Calculated properties

[HSE06 hybrid DFT] Cu₂CdSnTe₄ [I4̄2m]: calculated smallest direct gap = 0.663 eV
[DD-RSH-CAM] SrAcInO4 [I4mm]: calculated smallest direct gap = 6.143 eV
[GAM] Ca₄N₂ClI [R3̄m], ε_biax = +2.4% in the (112̄0) plane, all other strains zero: calculated smallest direct gap = 2.053 eV
[DSH] CaSc2ZrO6 [R-3]: calculated smallest direct gap = 7.923 eV